TiSn₂NbSe₈ in P3m1, biaxially strained by -3% in the (0001) plane | rVV10 | electronic density of states near the Fermi level (within about 0.4 eV) 0.364 states/eV per atom | E_strained − E_unstrained 17.67 meV/atom | avg. in-plane stress (+ = tension) -3.989 GPa
RhGa₂O₆ in Pnnm | LDA | electronic density of states near the Fermi level (within about 0.4 eV) 0.563 states/eV per atom
TaCoIr in Cmmm | PBEsol | electronic density of states near the Fermi level (within about 0.4 eV) 0.563 states/eV per atom | relative energy E_rel (reference: Pmmm ordering) -36.83 meV/atom
HfZr2PdNi3Sb4 in Pm | PBEsol | electronic density of states near the Fermi level (within about 0.4 eV) 0.492 states/eV per atom
Sn3Si3C4Ge2 in Cm, +0.8% biaxial strain in the (001) plane | LDA | electronic density of states near the Fermi level (within about 0.4 eV) 0.121 states/eV per atom
Ti2NbMoS8 in Pmm2, +2% uniaxial strain along [100], other dimensions held | optB88-vdW | electronic density of states near the Fermi level (within about 0.4 eV) 0.518 states/eV per atom
HfRhGe in Pnma | PBEsol | electronic density of states near the Fermi level (within about 0.4 eV) 0.609 states/eV per atom | Hill shear modulus 88.35 GPa | Hill-averaged Young's modulus 229.6 GPa | Poisson's ratio (Hill) 0.299 | aggregate compressional wave velocity V_P 5.032 km s⁻¹ | transverse elastic wave velocity in the polycrystal 2.692 km s⁻¹
SnZr₃Se₆Te₂ in P3m1, under 4.5 GPa | LDA+SOC | electronic density of states near the Fermi level (within about 0.4 eV) 0.286 states/eV per atom
SnCd₃Se₄ in P2/c | OFR2 | electronic density of states near the Fermi level (within about 0.4 eV) 0.085 states/eV per atom
Nb₂Re₂S₅Te₃ in P3m1, biaxially strained by +2% in the (0001) plane | N12-SX | electronic density of states near the Fermi level (within about 0.4 eV) 0.490 states/eV per atom
Mn₂PtAl₃ in Pmmm, up-up-down-down antiferromagnetic order | LDA | electronic density of states near the Fermi level (within about 0.4 eV) 0.656 states/eV per atom | largest on-site spin moment 1.581 μ_B
YMn2Co2 in I4/mmm | PBEsol (remark: doubtful) | electronic density of states near the Fermi level (within about 0.4 eV) 0.951 states/eV per atom | largest on-site spin moment 2.530 μ_B